Relaxed structures from a DFT study of As on Al's site at the As core of the 30° Shockley partial in AlAs (F-43m)

They can include metastable forms and reference structures, such as a clean host or a free molecule. Learned potentials proposed many of the starting structures, and made any amorphous part.

The defect in the dipole's cell (Al287As289, charge +1, net moment 1 μB), relaxed in r2SCAN:
576
Lattice="21.4726 -19.6914 0.9582 20.3661 19.6914 -0.876 0 0 16.0645" pbc="T T T"
As 12.512 9.417 -0.377
Al 14.848 10.23 -0.253
Al 28.761 10.207 -0.306
As 17.214 6.139 -0.205
As 24.183 6.132 -0.175
Al 26.495 6.94 -0.23
Al 19.539 6.95 -0.172
As 19.509 9.408 -0.185
As 26.453 9.404 -0.23
Al 21.827 10.222 -0.179
As 14.874 12.693 -0.227
Al 17.204 13.511 -0.151
Al 24.131 13.502 -0.17
Al 24.259 3.673 -0.119
As 21.824 12.681 -0.142
As 17.271 15.971 -0.062
As 24.159 15.958 -0.094
Al 15.243 0.412 0.035
Al 22.074 0.401 0.027
Al 19.601 16.808 -0.038
As 12.992 -0.477 0.124
Al 26.913 -2.861 0.222
Al 13.06 -2.938 0.272
As 29.343 -6.953 0.382
As 10.73 -6.346 0.447
As 31.692 -3.597 0.37
Al 31.671 -6.081 0.473
As 10.765 -3.893 0.482
As 8.263 -7.025 0.636
Al 6.082 -2.894 0.719
Al 34.045 -2.818 0.827
As 6.15 -0.428 0.854
Al 3.907 0.447 0.961
As 41.279 -0.421 1.067
Al 38.977 0.411 1.13
As 34.211 -0.373 1.226
As 4.238 2.887 1.207
Al 6.599 3.68 1.272
As 6.657 6.141 1.372
Al 34.545 3.75 1.475
As 34.586 6.204 1.509
As 32.237 3.025 1.634
Al 9.001 6.934 1.553
Al 11.346 10.266 1.608
As 11.439 2.806 1.664
As 13.704 6.135 1.708
Al 29.953 7.001 1.659
As 29.931 9.457 1.685
As 9.608 -0.65 1.759
Al 13.763 3.677 1.784
Al 27.724 3.68 1.828
As 20.704 6.132 1.843
As 27.661 6.145 1.772
Al 23.021 6.944 1.834
Al 16.037 6.953 1.79
As 16.018 9.413 1.767
As 22.984 9.402 1.826
Al 18.345 10.228 1.822
Al 25.294 10.211 1.792
As 25.259 12.669 1.832
As 30.082 -0.428 1.919
As 18.458 2.862 1.891
As 25.421 2.859 1.893
Al 20.778 3.676 1.903
As 18.358 12.689 1.859
Al 20.677 13.51 1.878
Al 23.047 16.807 1.943
As 23.258 -0.421 2.037
Al 25.565 0.401 2.003
As 20.733 15.97 1.963
As 16.308 -0.411 2.1
Al 11.791 0.394 2.055
Al 18.616 0.412 2.052
As 18.76 -16.816 2.207
Al 21.074 -15.986 2.169
As 21.145 -13.526 2.245
Al 21.15 -6.147 2.247
As 21.085 -3.691 2.178
Al 16.457 -2.862 2.207
Al 23.404 -2.875 2.181
Al 16.531 -12.692 2.304
Al 23.468 -12.707 2.253
As 16.537 -10.234 2.327
As 23.494 -10.247 2.28
Al 18.854 -9.422 2.282
Al 25.822 -9.432 2.324
As 18.831 -6.964 2.264
As 25.815 -6.972 2.294
Al 14.227 -6.14 2.331
As 14.149 -3.695 2.314
As 28.1 -3.689 2.27
Al 30.423 -2.83 2.307
Al 32.213 0.671 2.302
Al 28.143 -6.147 2.365
Al 9.529 -3.035 2.444
As 30.497 -10.28 2.467
Al 11.885 -9.475 2.451
As 32.839 -6.946 2.513
As 11.909 -6.991 2.556
Al 7.176 -6.183 2.686
Al 35.182 -6.157 2.728
As 7.221 -3.745 2.688
Al 7.5 0.405 2.744
As 35.238 -3.696 2.816
Al 37.59 -2.884 2.912
As 2.841 -0.422 2.978
Al 0.547 0.421 3.035
As 37.818 -0.429 3.116
Al 35.516 0.375 3.215
As 7.823 2.815 3.265
As 35.665 2.86 3.443
Al 33.429 6.998 3.534
Al 10.19 3.589 3.605
As 10.182 6.072 3.589
As 12.512 9.416 3.64
Al 31.143 3.823 3.676
As 31.101 6.261 3.664
Al 12.511 6.941 3.693
Al 28.767 10.24 3.712
As 14.944 2.858 3.832
As 28.888 2.86 3.825
As 17.21 6.133 3.813
As 24.189 6.134 3.839
Al 19.536 6.948 3.846
Al 26.499 6.953 3.785
As 19.51 9.407 3.831
As 26.464 9.413 3.786
Al 14.845 10.235 3.764
Al 21.829 10.225 3.839
As 14.865 12.7 3.792
As 21.948 2.857 3.919
Al 17.278 3.677 3.882
Al 24.256 3.675 3.894
As 21.828 12.686 3.878
Al 17.196 13.512 3.869
Al 24.136 13.512 3.861
As 24.203 15.976 3.924
As 26.69 -0.422 4.045
Al 22.098 0.403 4.033
Al 28.994 0.38 3.964
As 17.254 15.972 3.964
Al 19.582 16.806 3.983
As 19.797 -0.419 4.052
Al 15.09 0.414 4.077
As 22.223 -16.81 4.171
Al 17.601 -15.995 4.229
Al 24.552 -15.981 4.18
As 17.612 -3.695 4.211
As 24.579 -3.697 4.211
Al 19.922 -2.872 4.177
Al 26.901 -2.869 4.246
As 12.75 -0.424 4.194
As 17.67 -13.528 4.298
As 24.628 -13.523 4.264
Al 19.985 -12.707 4.26
Al 26.962 -12.71 4.328
As 20.005 -10.244 4.287
As 26.998 -10.245 4.344
Al 15.381 -9.432 4.345
Al 22.326 -9.427 4.284
As 15.352 -6.976 4.334
As 22.311 -6.968 4.263
Al 24.637 -6.154 4.288
Al 17.67 -6.15 4.27
Al 12.963 -2.871 4.309
As 13.067 -10.239 4.435
As 29.347 -6.948 4.397
As 31.707 -3.588 4.381
Al 29.333 -9.424 4.45
Al 10.649 -6.117 4.529
Al 31.676 -6.077 4.487
As 10.646 -3.643 4.523
As 8.377 -6.994 4.632
Al 6.15 -2.886 4.749
Al 34.083 -2.848 4.83
As 6.431 -0.428 4.826
Al 4.086 0.418 4.948
Al 32.283 0.67 4.891
As 41.212 -0.422 5.097
Al 38.915 0.414 5.166
As 4.266 2.873 5.214
As 34.422 -0.44 5.259
Al 6.614 3.675 5.271
As 6.665 6.138 5.375
Al 34.567 3.757 5.474
As 34.592 6.21 5.525
Al 9.005 6.936 5.561
Al 11.346 10.269 5.623
As 11.397 2.792 5.706
As 32.28 3.003 5.655
As 13.694 6.122 5.729
Al 29.945 7.013 5.689
As 29.932 9.46 5.701
Al 13.742 3.659 5.81
Al 27.714 3.683 5.817
As 27.656 6.146 5.785
Al 16.03 6.947 5.806
Al 23.024 6.944 5.848
As 16.016 9.408 5.781
As 22.986 9.402 5.842
Al 18.344 10.225 5.837
Al 25.297 10.212 5.806
As 25.282 12.668 5.846
As 18.464 2.862 5.904
As 25.412 2.858 5.906
Al 20.782 3.676 5.918
As 20.707 6.132 5.858
As 18.358 12.685 5.873
Al 20.676 13.51 5.894
Al 23.051 16.813 5.947
As 30.278 -0.362 5.961
Al 18.628 0.411 6.036
Al 25.531 0.4 6.034
As 20.737 15.971 5.97
As 16.329 -0.419 6.053
As 23.233 -0.425 6.065
As 18.745 -16.814 6.224
Al 21.063 -15.984 6.187
As 21.08 -3.693 6.2
Al 16.447 -2.872 6.207
Al 23.398 -2.878 6.201
As 21.14 -13.524 6.261
Al 16.534 -12.687 6.32
Al 23.463 -12.699 6.27
As 16.534 -10.23 6.348
As 23.495 -10.24 6.295
Al 18.85 -9.421 6.299
Al 25.825 -9.424 6.341
As 18.823 -6.963 6.282
As 25.825 -6.962 6.309
Al 14.188 -6.165 6.343
Al 21.143 -6.149 6.264
As 14.145 -3.711 6.285
As 28.126 -3.668 6.283
Al 30.453 -2.793 6.319
Al 11.657 0.398 6.276
Al 11.887 -9.459 6.447
As 11.885 -7.01 6.436
Al 28.155 -6.132 6.38
As 30.498 -10.279 6.48
As 32.836 -6.944 6.53
Al 7.216 -6.213 6.666
As 7.223 -3.768 6.735
Al 9.522 -2.998 6.654
Al 35.177 -6.155 6.755
As 35.224 -3.693 6.858
Al 37.574 -2.876 6.94
As 2.867 -0.413 6.924
Al 0.567 0.423 7.004
Al 7.361 0.449 6.967
As 37.766 -0.417 7.175
As 9.537 -0.594 7.26
Al 35.465 0.437 7.303
As 7.78 2.864 7.305
As 35.663 2.898 7.47
Al 10.165 3.615 7.636
As 10.174 6.09 7.609
Al 33.425 7.002 7.551
Al 31.121 3.76 7.667
As 31.11 6.213 7.669
Al 12.508 6.947 7.71
As 12.512 9.42 7.655
Al 28.761 10.233 7.723
As 14.968 2.861 7.844
As 28.854 2.885 7.831
As 17.217 6.143 7.827
Al 26.495 6.942 7.802
As 19.51 9.41 7.848
As 26.461 9.401 7.801
Al 14.848 10.232 7.779
As 14.872 12.695 7.806
Al 29.03 0.434 7.914
As 21.946 2.855 7.938
Al 17.289 3.69 7.893
Al 24.258 3.673 7.913
As 24.184 6.131 7.857
Al 19.541 6.953 7.86
Al 21.829 10.223 7.854
As 21.827 12.682 7.893
Al 17.203 13.512 7.883
Al 24.137 13.501 7.866
As 24.163 15.959 7.94
As 26.729 -0.412 8.032
As 17.27 15.972 7.971
Al 19.6 16.809 7.996
As 19.762 -0.416 8.076
Al 15.243 0.421 8.068
Al 22.072 0.4 8.059
As 22.228 -16.81 8.178
Al 24.558 -15.982 8.185
As 17.595 -3.689 8.227
As 24.588 -3.692 8.224
Al 19.909 -2.87 8.194
As 12.996 -0.457 8.157
Al 17.607 -15.987 8.253
As 17.672 -13.523 8.315
As 24.631 -13.524 8.271
Al 19.987 -12.704 8.278
Al 26.967 -12.718 8.337
As 20.009 -10.243 8.302
Al 22.33 -9.425 8.3
As 15.343 -6.966 8.349
As 22.318 -6.966 8.275
Al 17.659 -6.146 8.288
Al 24.643 -6.15 8.301
Al 13.017 -2.917 8.31
Al 26.912 -2.862 8.254
As 26.999 -10.252 8.358
Al 15.367 -9.425 8.363
As 29.343 -6.953 8.414
As 31.692 -3.596 8.402
As 13.05 -10.23 8.452
Al 29.332 -9.429 8.465
Al 10.736 -6.305 8.489
Al 31.671 -6.081 8.506
As 10.78 -3.894 8.505
As 8.398 -7.014 8.636
Al 6.09 -2.894 8.753
Al 34.045 -2.817 8.86
As 6.146 -0.424 8.888
Al 3.905 0.449 8.994
As 41.278 -0.42 9.1
Al 38.977 0.412 9.163
As 4.235 2.89 9.24
As 34.211 -0.372 9.258
Al 6.593 3.692 9.305
As 6.655 6.149 9.405
Al 34.545 3.749 9.507
As 34.587 6.201 9.54
Al 9 6.937 9.586
Al 11.346 10.268 9.641
As 11.442 2.822 9.696
As 32.237 3.026 9.668
As 13.707 6.141 9.74
Al 29.952 7.004 9.69
As 29.936 9.454 9.71
As 9.597 -0.606 9.791
Al 13.766 3.685 9.815
As 27.661 6.143 9.803
Al 16.039 6.957 9.822
As 16.02 9.416 9.799
Al 25.302 10.217 9.816
As 18.459 2.863 9.923
As 25.421 2.858 9.925
Al 20.779 3.677 9.935
Al 27.724 3.68 9.86
As 20.706 6.134 9.875
Al 23.023 6.946 9.865
As 22.989 9.405 9.857
Al 18.347 10.23 9.854
As 18.359 12.69 9.891
As 25.295 12.674 9.854
Al 20.679 13.511 9.909
As 30.082 -0.428 9.952
Al 25.565 0.401 10.035
As 20.733 15.971 9.996
Al 23.049 16.807 9.973
As 16.31 -0.413 10.13
As 23.258 -0.421 10.068
Al 11.789 0.411 10.083
Al 18.615 0.412 10.083
As 18.759 -16.815 10.239
Al 21.073 -15.985 10.201
As 21.086 -3.691 10.208
Al 16.448 -2.867 10.236
Al 23.405 -2.875 10.212
As 21.144 -13.525 10.277
Al 16.53 -12.692 10.335
Al 23.468 -12.707 10.286
As 23.494 -10.246 10.311
Al 18.852 -9.422 10.312
As 18.838 -6.965 10.285
As 25.815 -6.972 10.326
Al 21.153 -6.147 10.274
As 14.147 -3.704 10.332
As 28.1 -3.689 10.303
Al 30.423 -2.83 10.339
Al 32.213 0.671 10.335
As 16.536 -10.235 10.355
Al 25.822 -9.432 10.356
Al 14.191 -6.161 10.368
Al 28.143 -6.148 10.397
Al 9.555 -3.004 10.421
As 30.496 -10.277 10.5
Al 11.891 -9.457 10.488
As 11.889 -7.007 10.51
As 32.838 -6.945 10.546
Al 7.231 -6.202 10.651
As 7.251 -3.753 10.706
Al 35.181 -6.156 10.762
As 35.238 -3.695 10.849
Al 7.497 0.422 10.771
Al 37.589 -2.883 10.945
As 2.84 -0.421 11.011
As 37.818 -0.428 11.148
Al 0.547 0.422 11.068
Al 35.516 0.375 11.248
As 7.818 2.827 11.298
As 35.665 2.86 11.476
Al 10.188 3.593 11.637
As 10.182 6.074 11.623
Al 33.434 6.991 11.569
Al 31.142 3.825 11.709
As 31.102 6.263 11.696
Al 12.511 6.942 11.726
As 12.512 9.417 11.673
Al 28.774 10.243 11.728
As 17.211 6.135 11.844
Al 26.501 6.955 11.814
As 26.469 9.415 11.814
Al 14.846 10.236 11.796
As 14.865 12.701 11.824
As 14.945 2.859 11.862
As 28.888 2.861 11.857
Al 17.279 3.678 11.913
Al 24.258 3.677 11.926
As 24.191 6.136 11.871
Al 19.537 6.949 11.877
As 19.512 9.409 11.863
Al 21.832 10.226 11.868
As 21.839 12.688 11.905
Al 17.197 13.513 11.901
Al 24.151 13.511 11.872
Al 28.994 0.381 11.997
As 21.949 2.859 11.951
As 17.254 15.973 11.996
As 24.21 15.975 11.951
Al 19.582 16.806 12.014
As 19.8 -0.416 12.084
As 26.69 -0.421 12.077
Al 15.093 0.415 12.104
Al 22.1 0.405 12.065
As 22.222 -16.809 12.204
Al 24.551 -15.98 12.214
As 17.619 -3.693 12.238
As 24.579 -3.697 12.243
Al 19.927 -2.87 12.207
As 12.754 -0.426 12.217
Al 17.601 -15.994 12.262
As 17.67 -13.528 12.329
As 24.628 -13.522 12.298
Al 19.985 -12.706 12.292
As 20.005 -10.244 12.318
Al 22.327 -9.427 12.316
As 15.388 -6.978 12.342
As 22.312 -6.967 12.294
Al 24.638 -6.154 12.32
Al 17.694 -6.148 12.294
Al 12.969 -2.874 12.319
Al 26.902 -2.869 12.278
Al 26.961 -12.708 12.363
As 26.998 -10.244 12.378
Al 15.388 -9.433 12.376
As 29.346 -6.948 12.43
As 31.707 -3.588 12.414
As 13.077 -10.251 12.462
Al 29.333 -9.424 12.484
Al 10.677 -6.127 12.47
Al 31.675 -6.077 12.52
As 10.652 -3.65 12.52
As 8.397 -6.992 12.648
Al 6.159 -2.892 12.75
Al 34.083 -2.848 12.863
As 6.436 -0.432 12.85
Al 32.283 0.669 12.924
Al 4.09 0.417 12.98
As 41.212 -0.422 13.13
Al 38.915 0.414 13.199
As 4.267 2.871 13.247
As 34.422 -0.44 13.292
Al 6.615 3.674 13.306
As 6.665 6.137 13.411
Al 34.569 3.755 13.509
As 34.595 6.207 13.56
Al 9.005 6.935 13.595
As 11.395 2.78 13.738
As 32.28 3.003 13.687
Al 29.949 7.018 13.721
As 29.936 9.475 13.731
Al 11.346 10.269 13.656
Al 13.74 3.653 13.841
Al 27.716 3.686 13.849
As 13.693 6.117 13.761
As 27.659 6.152 13.816
Al 16.029 6.944 13.838
As 16.016 9.406 13.813
Al 25.298 10.208 13.829
As 18.465 2.864 13.936
As 25.414 2.861 13.938
Al 20.783 3.678 13.95
As 20.707 6.133 13.89
Al 23.024 6.944 13.879
As 22.986 9.402 13.873
Al 18.344 10.224 13.868
As 18.361 12.685 13.902
As 25.279 12.664 13.875
Al 20.68 13.51 13.919
As 30.278 -0.361 13.994
As 20.739 15.97 14
Al 23.054 16.812 13.972
As 16.333 -0.415 14.082
As 23.235 -0.423 14.097
Al 18.633 0.414 14.067
Al 25.533 0.403 14.066
Al 21.063 -15.984 14.219
As 21.083 -3.691 14.232
Al 16.464 -2.864 14.234
Al 23.4 -2.876 14.233
As 18.745 -16.814 14.257
As 21.14 -13.523 14.294
Al 23.463 -12.699 14.303
As 23.495 -10.239 14.328
Al 18.855 -9.42 14.332
As 11.985 -7.02 14.343
As 18.832 -6.962 14.315
As 25.824 -6.961 14.343
Al 21.15 -6.148 14.298
As 14.161 -3.705 14.301
As 28.126 -3.667 14.315
Al 11.661 0.382 14.298
Al 16.537 -12.689 14.353
As 16.54 -10.231 14.38
Al 25.824 -9.424 14.375
Al 14.273 -6.148 14.352
Al 28.154 -6.132 14.413
Al 30.453 -2.793 14.351
As 30.498 -10.28 14.513
Al 11.902 -9.48 14.473
As 32.836 -6.945 14.562
Al 7.204 -6.202 14.649
Al 9.511 -3.035 14.631
Al 35.177 -6.155 14.788
As 7.211 -3.768 14.759
As 35.225 -3.694 14.891
Al 37.575 -2.876 14.972
As 2.87 -0.415 14.955
Al 0.569 0.422 15.036
Al 7.372 0.427 14.993
As 37.767 -0.417 15.208
As 9.549 -0.64 15.287
Al 35.466 0.436 15.336
As 7.786 2.845 15.335
As 35.664 2.896 15.505
As 10.174 6.084 15.641
Al 33.427 7 15.585
Al 10.167 3.607 15.668
Al 31.122 3.76 15.698
As 31.111 6.217 15.701
Al 12.507 6.943 15.742
Al 29.03 0.435 15.946
As 14.963 2.852 15.876
As 28.855 2.887 15.863
Al 17.286 3.685 15.925
As 21.947 2.856 15.971
As 19.763 -0.414 16.109
As 26.729 -0.411 16.064
As 22.229 -16.81 16.21
Al 24.559 -15.983 16.217
Al 19.913 -2.867 16.226
Al 17.608 -15.988 16.286
As 17.673 -13.524 16.349
As 24.631 -13.525 16.304
Al 19.988 -12.704 16.311
As 20.01 -10.242 16.336
Al 22.33 -9.425 16.334
As 22.318 -6.965 16.312
Al 17.676 -6.143 16.323
Al 24.642 -6.149 16.336
As 17.599 -3.686 16.26
As 24.588 -3.691 16.257
Al 26.967 -12.72 16.372
As 26.999 -10.253 16.391
Al 15.379 -9.427 16.395
As 15.358 -6.966 16.383
As 13.056 -10.224 16.485
Al 29.332 -9.429 16.498
